Simulation summary

| crystal | system | functional | remark | result |
|---|---|---|---|---|
| PbSnO3/BiLuO3 heterojunction grown on BiLuO3(001) | - | a dielectric-dependent hybrid + spin-orbit coupling | - | hole barrier from the first layer into the second -0.327 eV; calculated first layer's gap 2.898 eV; calculated second layer's gap 3.557 eV |
| InAlAs2(110)–NbC interface | - | r2SCAN meta-GGA | - | interface energy 0.79 J/m² |
| ScB12(110) contact on Rb2SnCl6(110) | - | r²SCAN+rVV10 with HSE06 band edges | this method failed a lab check: a barrier's change between two metals on one substrate | electron barrier 0.49 eV; hole barrier 3.28 eV |
| ZnSe/Zn0.875Cd0.125Se on GaAs(001) | - | HSE06 + spin-orbit coupling | - | electron barrier from the first layer into the second -0.139 eV; hole barrier from the first layer into the second -0.040 eV; calculated first layer's gap 2.318 eV; calculated second layer's gap 2.139 eV |
| Cmcm VB(111) on Pnma BaI2(101) | - | r²SCAN+rVV10 with HSE06 band edges | this method failed a lab check: a barrier's change between two metals on one substrate | electron barrier 1.96 eV; hole barrier 1.93 eV |
| InGaAs2(001)–Au interface | - | r2SCAN meta-GGA | - | interface energy 0.35 J/m² |
| In(110) contact on Mg2PN3(100) | - | r²SCAN+rVV10 with HSE06 band edges | this method failed a lab check: a barrier's change between two metals on one substrate | electron barrier 3.10 eV; hole barrier 2.05 eV |
| PrCd(110) grown on Mg2Ge(110) | - | r²SCAN+rVV10 | this method failed a lab check: work of separation | work of separation 1.54 J/m² |
| a-Y0.6Al0.4O1.5/SiGe interface | - | dielectric-dependent PBE0 | a learned potential made the glass; this method failed its lab check | calculated insulator gap 6.204 eV |
| 4H-SiC(000-1)–Ti5Sn3 interface | - | r2SCAN meta-GGA | - | interface energy 1.40 J/m² |
| H as an interstitial at the interface of C49-TiSi2(131) on Si(111) | 1.3×10¹⁴ per cm² | HSE06 hybrid DFT | an idealized interface; the same calculation in r2SCAN failed its lab check | energy relative to the main interface site (as an interstitial, in the interior of Si) 1.78 eV; energy relative to the main interface site (as an interstitial, in the interface) 0.00 eV; energy relative to the main interface site (as an interstitial, in the interior of C49-TiSi2) 1.24 eV |
| Ga0.9375Al0.0625As/In0.0625Ga0.9375As0.875P0.125 heterojunction grown on GaAs(001) | - | HSE06 + spin-orbit coupling | - | electron barrier from the first layer into the second -0.050 eV; hole barrier from the first layer into the second 0.003 eV; calculated first layer's gap 1.373 eV; calculated second layer's gap 1.327 eV |
| 6H-SiC(000-1)–TiPt8 interface | - | r2SCAN meta-GGA | - | interface energy 0.16 J/m² |
| film of largely disordered MoY on a-HfO2 | - | r2SCAN meta-GGA | a learned potential made the glass; this method failed its lab check | effective work function 3.416 eV |
| YGe(010) contact on SiO2(100) (P41212) | - | r²SCAN+rVV10 with HSE06 band edges | this method failed a lab check: a barrier's change between two metals on one substrate | electron barrier 2.67 eV; hole barrier 4.88 eV |
| Hf3AlN(001) grown on Ti3Al(0001) | - | r²SCAN+rVV10 | - | work of separation 3.50 J/m²; shortest distance across 2.58 Å; contact potential -0.35 eV |
| a-SiO2/largely crystalline HfO2 stack with a dipole layer of 50% Ba/50% Th oxide | - | r²SCAN with HSE06's opening | a learned potential made the glass | calculated slab gap 4.877 eV |
| AlSb(110)/CuAlTe2(110) junction | - | r²SCAN+rVV10 with HSE06 band edges | - | valence offset (film less substrate) 0.37 eV |
| Fm-3m PbSe(110) on R-3m RbDyS2(10-14) | - | r²SCAN+rVV10 with HSE06 band edges | 4f levels left out | valence offset (film less substrate) 1.18 eV |
| Im-3m Ta(110) on P4/mmm FePt(101) | - | r²SCAN+rVV10 | - | work of separation 4.94 J/m²; shortest distance across 2.55 Å; contact potential 0.17 eV |
| YScO3(001) grown on Fe(110) | - | r²SCAN+rVV10 | this method missed its lab check | static permittivity of the film along the normal 23.9 |
| TaTe4(100) grown on Ba3As14(001) | - | r²SCAN+rVV10 | - | shortest distance across 2.83 Å; interface dipole 0.16 eV |
| Cu2O(110) grown on LiAlGe(110) | - | r²SCAN+rVV10 | - | work of separation 1.86 J/m²; shortest distance across 1.82 Å; interface dipole 0.09 eV |
| film of crystalline V3WN4 on a-ZrO2, with 7 O/nm² at the interface | - | r2SCAN meta-GGA | a learned potential made the glass; this method failed its lab check | effective work function 5.095 eV |